Simulation summary

At the MACE-MPA-0+D3(BJ) (machine-learned potential) level, ordered GaSe$_{0.625}$S$_{0.375}$ (P3m1, #156) (remark: without LO-TO splitting) shows a highest zone-center phonon of 329 cm-1. According to DFT-PBEsol, wurtzite Si$_{0.5}$Ge$_{0.5}$ has an elastic constant C13 of 28.62 GPa, an elastic constant C33 of 191.7 GPa, an elastic constant C44 of 45.11 GPa, a Poisson's ratio (Hill average) of 0.215, a Vickers hardness (empirical estimate) of 8.643 GPa and a longitudinal speed of sound in a polycrystal of 6.325 km/s. At the vdW-DF-cx level, ReSSe (P-3m1) (remark: without LO-TO splitting) shows a highest zone-center phonon of 390 cm-1. At the DFT-PBEsol level, NbTiN (Pmn2$_1$, #31) (in the HfTiN lattice) shows a density of states within about 0.2 eV of the Fermi level of 0.587 states/eV per atom. At the PW91 level, nickel (Ni) shows a density of states within about 0.2 eV of the Fermi level of 1.726 states/eV per atom, a mean Fermi velocity of 2.740 10⁵ m/s, a spin polarisation near the Fermi level of -80.27 %, a shear modulus (Hill average) of 90.79 GPa, a Young's modulus (Hill average) of 235.9 GPa and an elastic constant C11 of 271.7 GPa. Experimentally, it has a shear modulus of 80 GPa, a Young's modulus of 200 GPa (annealed) and a C11 of 251 GPa (fcc, single crystal). According to GLLB-SC, Fe2GeS2Se (Pc) (remark: doubtful) has a hole mass (harmonic mean over directions) of 0.568 m_e. At the SCAN level, La3TlC (Pm-3m) shows a calculated band gap of 0.00 eV. At the PBE+D3(BJ) level, BiNbC2 (P63mc) shows a volume of 18.2 Å³/atom. At the PBE+D3(BJ) level, ScInSiS (P3m1) shows an elastic constant C33 of 126.9 GPa, an elastic constant C44 of 17.57 GPa, a Poisson's ratio (Hill average) of 0.316, a longitudinal speed of sound in a polycrystal of 4.685 km/s, a transverse speed of sound in a polycrystal of 2.430 km/s and an elastic Debye temperature of 281.0 K. According to MACE-MPA-0 (machine-learned potential), ordered Zr$_{0.5}$Hf$_{0.5}$Si (Pmc2$_1$, #26) (remark: without LO-TO splitting) has a highest zone-center phonon of 355 cm-1. At the optB88-vdW level, HfPtSe$_4$ (P2/m, #10) (-1.5% equibiaxial strain in (100)) shows a calculated band gap of 0.00 eV. According to PET-OMAD-S (machine-learned potential), SbTe$_4$ (P4/mcc, #124) (remark: without LO-TO splitting) has a highest zone-center phonon of 152 cm-1.